| Compound | Space group | System | Method | Strain energy per atom [meV atom⁻¹] | Direction-averaged in-plane stress σ_ip (positive for tension) [GPa] |
|---|---|---|---|---|---|
| Cd4SSe2Te | P3m1, trigonal | +0.75% biaxial strain in the (0001) plane | PBE | 0.644 | 0.547 |